Within PBE+D3(BJ), Pb$_3$SnO$_4$ (space group I4mm) is found to have a Hill shear modulus of 14.79 GPa, an aggregate Young's modulus Y (VRH) of 38.58 GPa and an E$_{mix}$ (ref. PbO and SnO, both P4/nmm) of -10.28 meV/atom.
Within DFT (PBE), hcp Fe(0001) (t$_{film}$ = 3.8 Å) (remark: doubtful) is found to have a work function of 5.06 eV. In experiments on Fe (Im-3m), the work function is 4.4 eV (photoelectric).
Within DFT (PBEsol), the (110) surface of RhTaO4 (space group I41md) (7.1 Å film) is found to have an ionization energy of 6.56 eV.
Within DFT (PBEsol), a neutral Se monovacancy (6-fold site) in a sheet of GeSb$_2$Se$_2$Te$_2$ (28-atom host supercell, chemical potentials taken from the elemental phases) (remark: doubtful: it includes the strain energy of another functional's geometry) is found to have a defect formation enthalpy ΔH$_f$ of 1.75 eV.